Calculated properties

Within HSE06 on r2SCAN geometries, an O atom (bonded to 1 In and 2 Ga; 2.97 Å from the defect) (the higher in coupling of 2 such) at an O vacancy holding one H (charge +1; as H on metal; the missing O was bonded to 2 In and 1 Ga; nearest metals Ga at 1.8 Å, In at 2.2 Å, In at 3.0 Å, Ga at 3.7 Å and Ga at 3.7 Å) in InGaZnO$_4$ (amorphous) (remark: such values missed their lab check; a learned potential made the glass) is found to have a NQCC C_Q for ¹⁷O of 6.27 MHz.